Simulation summary

crystal	symmetry	case	method	ionization potential (IP) [eV]	measured
zinc-blende GaN	F-43m	(110) surface, 9.6 Å film	PBE	5.76	GaN (P63mc): ionisation energy 7.5 eV (p-type; sum of electron affinity and band gap)